{"compound": "hydroxylated (1̄11) face of monoclinic-phase HfO₂ with singly coordinated OH at 2.3 nm⁻² and bridging OH at 2.3 nm⁻²", "system": "those unreacted O-H bonds that were held in place (3 per cell) around the step O-H* + Hf(OMe)4 → O-Hf(OMe)3* + MeOH, 1.3 nm² per periodic cell", "method": "finite-field PBEsol", "remark": "not checked against measurements; each bond is taken as a local mode", "summed infrared intensity of their stretches (before the step, field normal to the surface) [km/mol]": 62}
{"compound": "hydroxylated bixbyite-type Y₂O₃(111) (3.1 bridging OH nm⁻²)", "system": "those unreacted O-H bonds that were held in place (4 per cell) around the step O-H* + MoO2Cl2 → O-MoO2Cl* + HCl, 1.9 nm² per periodic cell", "method": "finite-field PBEsol", "remark": "not checked against measurements; the product may have lower forms; each bond is taken as a local mode", "summed infrared intensity of their stretches (after the step, field normal to the surface) [km/mol]": 45}